Computed values

Q: What does r2SCAN + T-matrix and Boltzmann transport give for an Au_Ga center in indium gallium zinc oxide in R3m (ordered model, charge q = 0, n_def = 1×10²⁰ cm⁻³) (remark: this method missed its lab check; the real, disordered material conducts heat much less well)?
A: The mean defect scattering rate of 1 THz phonons is 1.1 ns⁻¹ and the mean defect scattering rate of 1.5 THz phonons is 50 ns⁻¹.